formula  symmetry  system  method  remark  result
gas-phase dissociation NiCl2(SMe2) → NiCl2 + Me2S  -  -  ωB97M-V//ωB97X-D3(BJ)  not checked against measurements  dissociation energy at 0 K 1.09 eV
glassy AlN  -  reaction Al-N + HF → Al-F + H-N of one molecule with one Al-N bond, mean over 3 typical bonds  r2SCAN on r2SCAN+rVV10 geometries  the same calculation in r2SCAN+rVV10 missed its lab check on reaction energies; a learned potential made the glass; the search is unsure in glasses with a metal; many such bonds gave no path; at some sites the attacked bond doesn't fully break  energy of the product minus that of the free molecule plus the empty glass 0.05 eV
α-alumina  R-3c  copper at an interstitial site, charge 0, spin 1/2, about C1 symmetry, nucleus: O with 4 Al at 1.85 to 2.02 Å, 1.85 Å from the atom with the most spin  r2SCAN on HSE06 geometries  this charge is never the stable one  eQV_zz/h at the ¹⁷O nucleus 2.39 MHz; net spin within the atom's Voronoi cell 0.013 electrons
W substituting for Ga, with H added, near the a-SiO2/a-InGaZnO4 interface  -  2.7 Å into the amorphous InGaZnO4 from interface 1  HSE06  one site in one model  M_tot (spin) for charge state +2 0.00 Bohr magnetons
the aqueous cleavage of the Si-O bond of SiF3-OSiH3 (a cluster model of SiO2) by water (helped by F⁻)  -  3 further explicit waters, etchant at 1 mol/L, associative path  PBE0-D3(BJ)/SMD//B3LYP-D4  this method missed its lab check  G(reactant complex) − G(separated reactants) at 25 °C 34.7 kJ mol⁻¹; Gibbs free energy of the first intermediate (adduct) relative to the separated reactants at 25 °C -30.3 kJ mol⁻¹; Gibbs energy at 25 °C of the second transition state, where the silicon–oxygen bond forms, referenced to infinitely separated reactants -9.1 kJ mol⁻¹; G(INT2, adduct) − G(separated reactants) at 25 °C -24.2 kJ mol⁻¹; relative Gibbs energy of intermediate 3 (adduct, 25 °C, separated reactants = 0) 6.3 kJ mol⁻¹; free energy of the fourth transition state (Si–F bond breaking with hydrogen transfer) with respect to the isolated reactants at 25 °C 25.3 kJ mol⁻¹
rutile TiO2  -  (110) film at +2% biaxial strain, space group Ima2  DD-PBE0 on r2SCAN+rVV10 geometries  not checked against measurements  calculated Eg 3.10 eV
w-Al0.75Sc0.25N:(Mg,O) with Mg substituting 4.17% of cations and O substituting 4.17% of anions  -  stress-free, one quasi-random Al34Sc12Mg2N46O2 cell, uniform polarization reversal through the layered hexagonal structure  HSE06 on r2SCAN+rVV10 geometries  not checked against measurements  ΔEsw (switching barrier) 111.8 meV per formula unit
free pair of neutral tin and platinum atoms  -  lowest electronic state found, spin-unrestricted  scalar-relativistic r2SCAN  -  net number of unpaired electrons at 1.6 Å 0.00; net number of unpaired electrons at 1.8 Å 0.00; net number of unpaired electrons at 2 Å 0.00; net number of unpaired electrons at 2.2 Å 0.00
decomposition of chemisorbed or physisorbed CH3CH2CH2 to surface-bound CH3CHCH2 and H on Al/Ir-terminated IrAl(110)  -  -  RPBE//rev-vdW-DF2  not checked against measurements  ΔE of reaction with adsorbates at infinite separation -0.49 eV
I⁺ fragment ion production via e⁻ + AsOI2 → AsOI + I⁺ + 2e⁻ in the gas phase  -  -  B2GP-PLYP-D3(BJ)//ωB97X-D3(BJ)  not checked against measurements  thermochemical threshold Eth(0 K) 10.59 eV
HCl-induced splitting of InF2(H2O)-OIn(OH)2(H2O) (In2O3 model cluster) at its In–O bond under aqueous conditions  -  3 further explicit waters, etchant at 1 mol/L, its parts already together, a path on which the metal first binds the new group  ωB97M-V/SMD//B3LYP-D4  this method missed its lab check; the change with temperature is unreliable; the metal has fewer neighbors than in many solids, so may react far more easily than its film; the metal may hold too few waters; ωB97M-V's barriers on metals are below measured ones; forms with a further bridge, which can be much lower, were left out  ΔG‡(80 °C, largest rise from reactants or any earlier minimum) 54.6 kJ mol⁻¹; log10 k (Eyring, per bond, k in s⁻¹, 80 °C, 1 M preassociated etchant) 4.8
elementary step N2* → 2N* on the Ru(0001) surface  -  -  harmonic transition-state theory on rev-vdW-DF2  this method missed its lab check on barriers  log10(kf/s⁻¹) at 200 °C -2.2; log10(kf/s⁻¹) at 300 °C 0.3; log10(kf/s⁻¹) at 400 °C 2.0; log10 kb (s⁻¹ per site, unit coverages) at 300 °C -13.3; log10 of the reactive sticking coefficient at 300 °C -9.0